The reaction Si-C + H2 → Si-H + H-C of one molecule with one Si-C bond in H-containing amorphous SiOCN (11 at.% H, simulated as Si40O40N18C10H14) (at one 1.93 Å bond picked as typical, with the attacked Si bonded to 1 O, 1 N and 2 C, and the leaving C to 4 Si at angles of 102°, 107° and 113° to the bond, with the molecule beside it, before it reacts) was studied in r²SCAN+rVV10 (remark: the glass is a bond-switching model), where its Si–C distance for the scissile bond (attacked to departing atom) equals 1.95 Å, its distance between the attacked Si and the attacking H of the molecule equals 1.90 Å, its distance between the attacking H of the molecule and the transferred H equals 0.75 Å and its distance between the leaving C and the transferred H equals 2.37 Å.

the gas-phase reaction GaMe3 + NH3 → GaMe2(NH2) + CH4 was studied in r²SCAN-D4//PBE0-D3(BJ) (remark: not checked against measurements; the barrier from the reactants' complex may be much higher), where its one-step enthalpic barrier at 298 K, measured from the isolated reactants equals 51.6 kJ/mol.

AlH(N(CH3)2) adsorbed on Al/Rh-terminated RhAl(110) was studied in RPBE//rev-vdW-DF2 (remark: the same calculation in rev-vdW-DF2 missed its lab check), where its formation energy taking Al(s), CH4(g), NH3(g) and H2(g) as the reference states equals 0.48 eV.

the gas-phase reaction PH2(iPr) → PH2 + iPr was studied in ωB97M-V//PBE0-D3(BJ), where its bond dissociation enthalpy at 298 K equals 284.5 kJ/mol, its free energy change ΔG for the reaction at 298 K, 1 bar equals 232 kJ/mol, its free energy change ΔG for the reaction at 500 K, 1 bar equals 197 kJ/mol and its free energy change ΔG for the reaction at 700 K, 1 bar equals 162 kJ/mol.

Within DD-r²SCAN, a Zr-for-Hf substitution in monoclinic HfO2 (No. 14) (ground-state structure at each charge state q) (remark: not checked against measurements) is found to have a relaxation volume in charge state 0 of 0.6 Å³, a strain derivative of the formation energy in charge state 0 under tensile biaxial strain in the (001) plane of -13 meV/% and a slope of defect formation energy vs. axial tensile strain, uniaxial stress in the [100] direction, q = 0 of -3 meV/%.

Within transition-state theory on optB88-vdW//r²SCAN+rVV10, the reaction Ru(chd)(CO)3 → Ru(chd)(CO)2* + CO (Ru(chd)(CO)3 = tricarbonyl(1,3-cyclohexadiene)ruthenium) on a-Si3N4 with 4.3 NH2/nm² and 4.3 NH/nm² (supercell area 1.16 nm², p_gas = 10 Pa) (remark: r2SCAN+rVV10 missed its lab check on sticking probabilities; its edge-sharing tetrahedra may be unusually reactive; one patch of a glass that a learned potential made; the slab has a lower form) is found to have an E_a(from adsorbed state, 250 °C) in the Arrhenius rate law of 1.53 eV, a log10 of the first-order rate constant for reaction of the adsorbed species, in s⁻¹, at 250 °C of -1.6, a log10(k_rev/s⁻¹) at 250 °C of 6.4 and a log10 of the reactive sticking coefficient at 250 °C of -11.5.

Within harmonic transition-state theory on RPBE//rev-vdW-DF2, the reaction H2* + Cl* → HCl* + H* on Al-terminated θ-CuAl2(001) precovered with 9.6 Cl per nm² (A = 1.46 nm²) (remark: the surface itself rearranges; the layer has a lower arrangement that the search missed; the barrier may be too high, as the path starts above the reactants' lowest state; may include a further rebuilding of the surface) is found to have a common logarithm of the rate constant of the back reaction in s⁻¹ per site, at 300 °C and unit coverages of 1.0.

atomic F adsorbed on fluorinated rutile TiO2(110), with 5.2 terminal F and 5.2 bridging F per nm² (surface coverage 0.87 /nm²) was studied in ωB97M-V//r²SCAN+rVV10 (remark: not checked against measurements; depends on the slab's thickness; the surface is metastable, as it has a lower form; a bond of the surface opens), where its adsorption energy, defined as E(adsorbate/surface) − E(surface) − E(free adsorbate) equals -1.86 eV and its ΔE_ads relative to ½ F2(g) equals -1.05 eV.

Within hybrid DFT (HSE06), regular silicon-silicon bond near the interface of Si4O5N2 on Si(001) (1.0 Å into the Si from interface 1, total charge 0, reaction: among the atoms of Si-Si + HCl, a step that breaks Si-Si and Cl-H and forms Si-H, Si-Cl and Si-H) (remark: one path at one site in one model; not checked against measurements) is found to have an energy of the initial state with respect to the neutral site plus free HCl of 0.00 eV and a final-state energy relative to the isolated neutral site and gas-phase HCl of 0.35 eV.

a stack of ZrO2/SiO2 on Si(001) (interface 1, the upper (001) face of Si against SiO2) was studied in DFT (r2SCAN) (remark: one small model of the interface; the same calculation in HSE06 missed its lab check), where its ΔE_v (Si VBM − a-SiO2 VBM) equals 3.37 eV and its CBO, CBM of a-SiO2 minus CBM of Si equals 2.23 eV.

An O atom (bonded to 2 Si at 1.65 to 1.66 Å with an angle of 148°; 1.7 Å from the defect's centre; 0.1 Å into the Si0.75Ge0.25 from the Si0.75Ge0.25/SiO2 interface at the channel's upper face) at a Si dangling bond (backed by one Ge, one O and one Si) (charge 0; spin moment 1 μB; 0.6 Å into the Si0.75Ge0.25 from the Si0.75Ge0.25/SiO2 interface at the channel's upper face) in a stack of HfO2/SiO2/Si0.75Ge0.25(001) (channel strained to Si) was studied in HSE06 ΔSCF (remark: atoms' shifts narrowly missed their lab check; one small model of the interface; the alloy is an ordered stand-in; the mean of any spin-split line), where its O 1s core-level shift (CLS) referenced to the same atom in the defect-free cell equals -0.15 eV.

the gas-phase reaction GaMe2(hfac) → GaMe2 + hfac (hfac: hexafluoroacetylacetonato) was studied in a collision-limit estimate on CCSD(T)//PBE0-D3(BJ) (remark: not checked against measurements), where its log10 of the upper limit to the high-pressure-limit rate constant (s⁻¹) at 200 °C equals -32.1, its log10 of the upper limit to the high-pressure-limit rate constant (s⁻¹) at 300 °C equals -22.9 and its log10 of the upper limit to the high-pressure-limit rate constant (s⁻¹) at 400 °C equals -16.4.

Within DFT-LDA, wurtzite AlN with Sr on 8.33% of the cation sites and Hf on 8.33% of the cation sites (stress-free, one quasi-random Al40Sr4Hf4N48 cell) is found to have a c-axis longitudinal acoustic velocity with piezoelectric stiffening of 8.44 km s⁻¹.

gaseous ReF3 was studied in ωB97M-V//PBE0-D3(BJ), where its ground-state spin multiplicity equals 3.

Al–CH3CH(CH2)CH3 bond cleavage in Al(CH3CH(CH2)CH3)* to give Al* + CH3CH(CH2)CH3* on the Al-terminated (110) surface of Al3Ta was studied in harmonic transition-state theory on optB88-vdW//rev-vdW-DF2 (remark: the same calculation in rev-vdW-DF2 missed its lab check on barriers), where its 200 °C forward rate constant, log10(k/s⁻¹) equals 6.1, its 300 °C forward rate constant, log10(k/s⁻¹) equals 7.3, its 400 °C forward rate constant, log10(k/s⁻¹) equals 8.1 and its common logarithm of the rate constant of the back reaction in s⁻¹ per site, at 300 °C and unit coverages equals 6.4.

Within RPBE, an AsGaIn≡As• centre near the interface of Al2O3 on As-terminated In0.5Ga0.5As(001) (1.4 Å into the In0.5Ga0.5As from interface 2, the lower As-terminated (001) face of In0.5Ga0.5As against Al2O3, total charge 0, reaction: among the atoms of As• + H2O, a step that breaks O-H and forms As-H) (remark: one path at one site in one model; the reactants have a lower arrangement; not checked against measurements) is found to have an energy of the reaction-path starting point relative to the neutral dangling bond and H2O at infinite separation of -0.12 eV.